clean Pt(111) vs. amorphous SiO2 with 4.1 OH/nm², initial uptake of MoCl5 after the inhibitor 3-hexyne (100 Pa; a full layer wherever it stays), p_precursor = 10 Pa / transition-state theory on optB88-vdW//r²SCAN+rVV10 (no better than guessing on published processes) (remark: r2SCAN+rVV10 missed its lab check on sticking probabilities; first steps on ideal surfaces, not a film's selectivity; one patch of a glass that a learned potential made; the limits are for a further step that takes 1 s or no time; the slab has a lower form; this approach missed its lab check on selectivity; uptake on Pt(111) is rough; uptake on SiO2 may be too low) / lower estimate of log10 of the relative uptake rate, Pt(111) vs. SiO2, at T = 250 °C: -20.0 / lower estimate of log10 of the relative uptake rate, Pt(111) vs. SiO2, at T = 400 °C: -19.1 / lower estimate of log10 of the relative uptake rate, Pt(111) vs. SiO2, at T = 550 °C: -18.1 / upper limit of log10(R_Pt(111)/R_SiO2) for uptake at 250 °C: 0.0 / upper limit of log10(R_Pt(111)/R_SiO2) for uptake at 400 °C: -9.4 / upper limit of log10(R_Pt(111)/R_SiO2) for uptake at 550 °C: -7.9